Calculated properties

With r2SCAN, we obtain for tetragonal HfNi2Si2(1 0 3) (space group I4/mmm, #139) (outermost layer Ni, subsurface Si) a tensile surface stress averaged over directions of 1.8 N/m.
With r2SCAN, we obtain for orthorhombic Y2Ni2Ga(1 0 1) (space group Immm, #71) (outermost layer half a plane of Ga, subsurface Y) a tensile surface stress averaged over directions of 1.5 N/m.
With r2SCAN, we obtain for tetragonal La2IrGa10(0 0 1) (space group I4/mmm, #139) (outermost layer half a plane of Ga, subsurface Ga) a tensile surface stress averaged over directions of 1.1 N/m.
Calculations on the (10-10) surface of Mg2Pd3Cu (space group P-3m1) (ending in half a plane of PdCu over MgPd) with r2SCAN yield a tensile surface stress averaged over directions of 1.2 N/m.
With r2SCAN, we obtain for B2 MgPd(1 1 0) (outermost layer MgPd, subsurface MgPd) a tensile surface stress averaged over directions of 1.5 N/m.
With r2SCAN, we obtain for rhombohedral Sr3NiRhO6(11-20) (space group R-3c, #167) (outermost layer 2 Sr, subsurface 2 O) a tensile surface stress averaged over directions of 1.5 N/m.
Calculations on A15 Mo3Al(1 0 0) (space group Pm-3n, #223) (outermost layer half a plane of Mo, subsurface Mo2Al) with r2SCAN yield a tensile surface stress averaged over directions of 2.2 N/m.
Calculations on rhombohedral Ca3Pt7Al2(0001) (space group R-3m, #166) (outermost layer half a plane of Pt, subsurface Ca) with r2SCAN yield a tensile surface stress averaged over directions of 1.7 N/m.
Calculations on cubic Cr3IrN(1 1 0) (space group Pm-3m, #221) (outermost layer half a plane of Cr, subsurface CrIrN) with r2SCAN yield a tensile surface stress averaged over directions of 0.2 N/m.
With r2SCAN, we obtain for tetragonal Sr2Fe2OSe2F2(1 0 1) (space group I4/mmm, #139) (outermost layer half a plane of Fe, subsurface Se) a tensile surface stress averaged over directions of -0.4 N/m.
Calculations on orthorhombic Co2Ge(0 0 1) (space group Pnma, #62) (outermost layer Co, subsurface Ge) with r2SCAN yield a tensile surface stress averaged over directions of 2.6 N/m.
Calculations on tetragonal Cu2MgSnTe4(1 0 0) (space group P-42m, #111) (outermost layer half a plane of CuSn, subsurface 2 Te) with r²SCAN+rVV10 yield a tensile surface stress averaged over directions of 0.8 N/m.
Calculations on tetragonal Ba3Sn2O7(1 1 2) (space group I4/mmm, #139) (outermost layer half a plane of BaO, subsurface Sn) with r2SCAN yield a tensile surface stress averaged over directions of 0.2 N/m.
With r2SCAN, we obtain for tetragonal NdMn2Si2(1 0 3) (space group I4/mmm, #139) (outermost layer Mn, subsurface Si) a tensile surface stress averaged over directions of 0.6 N/m.
With r²SCAN+rVV10, we obtain for orthorhombic HgIn4Te3(1 0 0) (space group Pmn21, #31) (outermost layer half a plane of Te, subsurface In) a tensile surface stress averaged over directions of 0.9 N/m.
Calculations on tetragonal Ta3Si2(1 0 0) (space group P4/mbm, #127) (outermost layer half a plane of Ta, subsurface Si) with r2SCAN yield a tensile surface stress averaged over directions of 2.7 N/m.